Simulation summary

## vacant As site near the interface of Al2O3 with As-terminated In0.5Ga0.5As(001), at 3.8 Å into In0.5Ga0.5As off interface 1, the As-terminated In0.5Ga0.5As (001) upper face bordering Al2O3, with bonds to 2 Ga and 2 In
HISS results
remark: one site in one model; a metastable level in HSE06; includes a wider rearrangement of the stack; the same calculation in HSE06 missed its lab check
defect transition level (+1/0) above EV of In0.5Ga0.5As: 0.80 eV